Computed values

* monoclinic HfO₂ (No. 14), S_O-V_Hf associate, charge -1, spin 1/2, on the O site with 3 Hf at a mean 2.08 Å, about C1 symmetry, nucleus: O with 2 Hf at 1.96 to 1.98 Å, 2.37 Å from the atom with the most spin: PBEsol on HSE06 geometries (remark: this charge is never the stable one) ¹⁷O Fermi contact term -61.6 MHz, anisotropic part b of the ¹⁷O hyperfine interaction (A∥ = a_iso + 2b) -28.9 MHz, ¹⁷O CQ -2.00 MHz, spin density integrated over the atom's Voronoi cell 0.188 electrons